caesium magnesium bromide (space group P6_3/mmc, hexagonal), neutral Mg vacancy (VMg), 30-site supercell
functional: GAM
remark: doubtful: the moment doesn't fit the electron count, so bands are partly filled on this k-mesh
net spin moment of the cell: 1.75 μB
largest spin moment on one atom: 0.144 μB

SrLaFeSnO6 (space group Pc, monoclinic), Zn atom occupying a Fe lattice site (ZnFe), 1-in-4 replacement
functional: HSE
remark: not the ground state; doubtful: it includes the strain energy of another functional's geometry
substitution energy: 2.98 eV

Au2Ni3Sn2 (space group R-3m, rhombohedral)
functional: MACE-MPA-0 (machine-learned potential)
energy of formation: -0.11 eV/atom

Mg4PtPdGe2 (space group P-6m2, hexagonal), (11-20) surface plane, 10.9 Å thick layer
functional: GGA-PBEsol
work function: 4.16 eV

La2Cu3Si (space group P6_3/mmc, hexagonal), (10-10) surface plane, 9.5 Å thick layer
functional: HSE
work function: 2.45 eV

Ga3N2As (space group P3m1), Cd substituting for Ga (site 3 of 6), 1 in 18
functional: r²SCAN
density of states within about 0.4 eV of the Fermi level: 0.064 states/eV per atom

Th2Pd2In (space group P4/mbm), Mg substituting for In, 1 in 6
functional: GGA-PBEsol
density of states within about 0.4 eV of the Fermi level: 0.728 states/eV per atom

TiNiAl2 (space group P3m1, trigonal), (11-20) surface plane, 9.8 Å thick layer
functional: HSE
density of states within about 0.2 eV of the Fermi level: 0.487 states/eV per atom

BaI4 (space group P-1, triclinic)
functional: GGA-PBEsol
volume: 44.9 Å³/atom

NbRhSb (space group F-43m), (110) surface, 4.3 Å film
functional: r²SCAN
remark: doubtful
net moment: 0.33 μB/atom

Cr3N2 (space group C2/m), P substituting for N (site 2 of 3), 1 in 18
functional: MS0
remark: doubtful: the run may have ended in a false, metastable or unconverged electronic or spin state
density of states within about 0.4 eV of the Fermi level: 0.428 states/eV per atom
spin polarisation near the Fermi level: -0.52 %
net spin moment of the cell: 32.69 μB

Ga7PSb6 (space group P1), neutral Ga vacancy (site 1 of 7), 28-atom cell, from the pure elements
functional: PBEsol+D3(BJ)
remark: doubtful: it includes the strain energy of another functional's geometry
defect formation energy: 2.48 eV

SnGe5 (space group P63mc), As substituting for Ge (site 4 of 5), 1 in 40
functional: r²SCAN
remark: doubtful
substitution energy: 0.37 eV

Fe2Co8Ni5Pd (space group Cm, monoclinic)
functional: PET-OMat-S (machine-learned potential)
volume: 11.2 Å³/atom

Pd3CuZn (space group Cmcm, orthorhombic), (001) surface plane, 8.1 Å thick layer
functional: TM
remark: doubtful: it includes the strain energy of another functional's geometry
surface energy: 1.96 J/m2

RuPt2NiAl4 (space group I4/mmm, tetragonal), Co atom occupying a Ni lattice site (CoNi), 1-in-4 replacement
functional: r²SCAN
density of states within about 0.4 eV of the Fermi level: 0.325 states/eV per atom

TiTaMnIr (space group F-43m, cubic), (110) surface plane, 8.7 Å thick layer
functional: GGA-PBEsol
work function: 4.65 eV

Co7Ge (space group Pmm2, orthorhombic)
functional: SOGGA
density of states within about 0.4 eV of the Fermi level: 1.136 states/eV per atom
spin polarisation near the Fermi level: -57.63 %
largest spin moment on one atom: 1.660 μB

scheelite-type LiBiF4, (101) surface plane, 14.3 Å thick layer
functional: DFT-LDA
electron affinity: 2.19 eV

Cu2O (space group Pn-3m), (311) surface, 7.6 Å film
functional: r2SCAN+D4
remark: doubtful: the gap is so narrow that the bands may be crossed or inverted
calculated smallest direct gap: 0.086 eV
measured: bulk Cu2O (Pn-3m): band gap = 2.2 eV (direct)

Cs10AgAuO4Te2 (space group I4/mmm, tetragonal)
functional: r²SCAN
remark: doubtful
mean electron mass: 0.62 m_e

FePd2Ni (space group P2/m, monoclinic), neutral Ni antisite on the Pd site (NiPd) (next to 2 Fe, 4 Ni and 6 Pd), 32-atom supercell, referenced to the pure elements
functional: r2SCAN+rVV10
remark: doubtful: it includes the strain energy of another functional's geometry
defect formation energy: 0.04 eV

MgLa2Pd3As4 (space group P-4m2, tetragonal), Cd atom occupying a Mg lattice site (CdMg), 1-in-4 replacement
functional: optB88-vdW
density of states within about 0.4 eV of the Fermi level: 0.342 states/eV per atom

BaAuGe (space group P2_13, cubic), Pt atom occupying an Au lattice site (PtAu), 25% Pt substitution
functional: HISS
density of states within about 0.4 eV of the Fermi level: 0.377 states/eV per atom

Sr4RuFeO8 (space group Cmmm, orthorhombic), neutral O vacancy (VO) (next to 1 Ru), 28-site supercell
functional: r²SCAN
density of states within about 0.4 eV of the Fermi level: 0.198 states/eV per atom
spin polarisation near the Fermi level: -96.63 %
net spin moment of the cell: 16 μB
largest spin moment on one atom: 3.922 μB

CoAl2 (space group P4/mmm, tetragonal), Ge atom occupying an Al lattice site (GeAl), 1-in-16 replacement
functional: DFT-LDA
density of states within about 0.4 eV of the Fermi level: 0.479 states/eV per atom

AgS2 (space group Pa-3), neutral Ag-on-S antisite, 24-atom cell
functional: r2SCAN+D4
density of states within about 0.4 eV of the Fermi level: 0.437 states/eV per atom

Ti3MoPt (space group Cmcm), (001) surface, 4.4 Å film
functional: DFT-LDA
density of states within about 0.2 eV of the Fermi level: 1.102 states/eV per atom

WMo2O8 (space group P-3m1, trigonal)
functional: DFT-LDA
volume: 14.7 Å³/atom

Ta2Co3Si (space group P6_3/mmc, hexagonal), (10-10) surface plane, 4.2 Å thick layer
functional: HISS
work function: 3.96 eV

Bi2GeO5 (space group Cm), As substituting for O (site 3 of 4), 1 in 20
functional: r²SCAN
remark: doubtful: it includes the strain energy of another functional's geometry
substitution energy: 4.90 eV

ordered In0.8Ga0.2As (space group I-4, tetragonal), (100) surface plane, 19.0 Å thick layer
functional: r²SCAN
mean distance to the nearest neighbour: 2.581 Å
distance between the film's outermost nuclei: 17.69 Å
shortest distance between two atoms: 2.461 Å